Computed values

Crystal, Symmetry, Case, Theory, Remark, Result
Sc2Hf14Ga5C10Br, P-6m2, -, r²SCAN, -, E_form -0.96 eV/atom
Tb3ScS6, Ia-3, -, HSE, 4f levels left out, computed E_g 2.95 eV
O16 Sc4 Te1 Ti4, "P1̄, No. 2", -, r²SCAN, -, volumetric mass density 4.00 g/cm³; energy relative to competing phases 45 meV atom⁻¹; atomization energy per atom 6.54 eV/atom
Na2 O4 Si1 Zn1, "Pc, No. 7", element: Na, r²SCAN, -, binding energy E_b of the least strongly bound sodium atom 4.58 eV; extraction voltage of the most weakly bound Na atom 4.58 V; effective volume of the most weakly bound Na atom -1.0 Å^3; change in net cell magnetisation due to a single neutral Na vacancy 1 μB; V_onset for Na extraction 4.58 V
Fe1 Ru2 Sn1, "Fm3̄m, No. 225", -, r²SCAN, -, E_form -0.10 eV/atom
Fe9 Te8, "P4mm, No. 99", -, r²SCAN, -, shear modulus 18 GPa; elastic modulus (E) 44 GPa
Cu6Te3S, R3c, -, r2SCAN+rVV10, -, net magnetization 0.00 μB per atom
Cs2LuYSi2S8, P21, -, r²SCAN, -, bulk modulus 26 GPa
As1 Be1 Na1, "P4/nmm, No. 129", -, r²SCAN, -, computed smallest direct gap 1.83 eV
LuGeO3, P41212, -, r²SCAN, -, net magnetization 0.00 μB per atom
Fe2As, P4/nmm, -, r²SCAN, -, E_form -0.03 eV/atom
brownmillerite Ba₂In₂O₅, -, -, r2SCAN+U, -, bulk modulus 103 GPa